{"formula": "intermetallic Cu8In (211)", "sg": "No. 139", "xc": "DFT-r2SCAN", "work function φ [eV]": 4.4}
{"formula": "intermetallic Li2SrBi2 (111)", "sg": "No. 129", "xc": "r2SCAN+rVV10", "work function φ [eV]": 3.6}
{"formula": "L10 NiPt", "sg": "P4/mmm", "case": "(100) surface", "xc": "DFT-r2SCAN", "work function φ [eV]": 4.8}
{"formula": "intermetallic Ca2MgPd2 (001)", "sg": "No. 71", "xc": "DFT-PBEsol", "work function φ [eV]": 2.5}